Simulation summary

Within DFT-r2SCAN, Co₃Zn₂B₂ (space group Cmmm) (nonmagnetic calculation) (remark: doubtful: it includes the strain energy of another functional's geometry) is found to have an energy relative to the ferromagnetic start of 129.1 meV per Co atom.